| Formula | Symmetry | Case | Functional | Result |
|---|---|---|---|---|
| BiCa2SbO6 | R-3 | - | DFT (r2SCAN) | splitting of the top two valence bands 1.11 eV |
| InBa6Si2 | Immm | - | DFT (r2SCAN) | average Bader volume per Ba atom 37.3 Å3; average Bader volume per In atom 69.5 Å3; average Bader volume per Si atom 40.3 Å3 |
| Al6Mn6Zr | Imm2 | - | DFT (r2SCAN) | Zr 4d electron count per atom (filled states) 3.2; occupied Zr 4d band center relative to the Fermi level -2.15 eV; Mn 3d electron count per atom (filled states) 5.7; occupied Mn 3d band center relative to the Fermi level -2.74 eV; Al 3p electron count per atom (filled states) 2.4; occupied Al 3p band center relative to the Fermi level -3.40 eV |
| Ba5PtN | C2/c | - | DFT (r2SCAN) | Ba 5p electron count per atom (filled states) 6.0; occupied Ba 5p band center relative to the Fermi level -14.21 eV; Pt 5d electron count per atom (filled states) 9.6; occupied Pt 5d band center relative to the Fermi level -2.88 eV; N 2p electron count per atom (filled states) 4.7; occupied N 2p band center relative to the Fermi level -1.88 eV |
| Ga3Cu4PdLa2 | P-4m2 | - | DFT (r2SCAN) | V/N 18.3 A^3/atom |
| RuZnTlF6 | Imma | - | DFT (r2SCAN) | electron band mass 49.00 mₑ |
| M'-type TaYO4 | - | - | DFT (r2SCAN) | elastic stiffness constant C46 -5.2 GPa |
| Pd2Pt3Cu4 | C2/m | - | DFT (r2SCAN) | nearest-neighbour bond length d(Pd–Cu) 2.61 Å; shortest Pt–Pt distance 2.62 Å; nearest-neighbour bond length d(Pt–Cu) 2.63 Å |
| CdZnO2 | Pc | - | r²SCAN shifted to the HSE06 gap | refractive index n at 17° from [100] (λ = 589 nm) 2.24; refractive index nb at 589 nm 2.35; refractive index (589 nm, 18° from c) 2.46 |
| Sr2LiSi3 | Fddd | - | DFT (r2SCAN) | g(EF) 0.080 per eV per atom |
| HfCaKSbO6 | F-43m | - | DFT (r2SCAN) | Sb 5p electron count per atom (filled states) 1.0; normalized first moment of the occupied Sb 5p projected density of states about the VBM -4.76 eV; O 2p electron count per atom (filled states) 5.1; normalized first moment of the occupied O 2p projected density of states about the VBM -2.15 eV |
| Au3PdBa2Ge4 | P-4m2 | - | DFT (r2SCAN) | plasma frequency ωp 4.56 eV; root-mean-square Fermi velocity 6.01 ×10⁵ m/s; λ × ρ0 15.2 ×10⁻¹⁶ Ω m²; minimum plasma frequency 2.87 eV; maximum plasma frequency 5.21 eV; product of bulk resistivity and mean free path (ρ0λ) along the optimal axis 11.6 ×10⁻¹⁶ Ω m² |
| Rh3NiSr2Sb4 | P-4m2 | Mössbauer hyperfine parameters of 121Sb | DFT (r2SCAN) | mean IS (vs. InSb) 1.51 mm/s |
| Zn9Pd2Y3 | Immm | - | DFT (r2SCAN) | average Bader volume per Y atom 15.9 Å3; average Bader volume per Pd atom 21.0 Å3; average Bader volume per Zn atom 17.1 Å3 |
| V4SrCs2O12 | P4/mmm | - | DFT (r2SCAN) | average Bader charge of Cs 0.90 e; average Bader charge of Sr 1.72 e; average Bader charge of V 2.26 e; average Bader charge of O -1.05 e |
| Ga2IrCo3Mn2 | P-4m2 | - | DFT (r2SCAN) | volume magnetization μ0M 1.07 T; electron spin polarisation at εF 17 % |